Computed values

Se10W4Zr (P-3m1) was studied in GFN1-xTB (tight binding), where its density of states within about 0.4 eV of the Fermi energy equals 0.516 states/eV per atom.